formula	system	method	remark	result
Si(100)(2×1)-F, one F atop each dimer atom	etch step F2(g) → F (on a further Si) + F (on its neighbour Ge and a further Si), with the surface's Ge-Si parted (the first reaction of F2 near the Si-Ge back bond of (*Ge)2SiF2; once the site has reacted with 1 F2; Ge in place of two of the site's Si neighbours), 1.18 nm² cell	transition-state theory on RPBE//r2SCAN+rVV10	r2SCAN+rVV10 missed its lab check on barriers; another bond may react more easily; the saddle may be that of another motion	log10 of the rate per vacant site in s⁻¹ for barrier crossing from the gas phase, 1 Torr and 25 °C -1.8; log10 of the rate per vacant site in s⁻¹ for barrier crossing from the gas phase, 1 Torr and 250 °C 0.4; log10 of the rate per vacant site in s⁻¹ for barrier crossing from the gas phase, 1 Torr and 600 °C 1.8
α-cristobalite SiO2(101) with 4.9 Q3 silanols per nm²	etch step (*O)3SiF + HCl(g) → (*O)2SiClF + *OH (HCl breaking the Si-O back bond), 1.63 nm² cell	transition-state theory on RPBE//r2SCAN+rVV10	r2SCAN+rVV10 missed its lab check on barriers	log10 of the rate per vacant site in s⁻¹ for barrier crossing from the gas phase, 1 Torr and 25 °C -23.6; log10 of the rate per vacant site in s⁻¹ for barrier crossing from the gas phase, 1 Torr and 250 °C -12.5; log10 of the rate per vacant site in s⁻¹ for barrier crossing from the gas phase, 1 Torr and 600 °C -6.5; log10 of the rate constant (s⁻¹) from the adsorbed state at 25 °C -15.9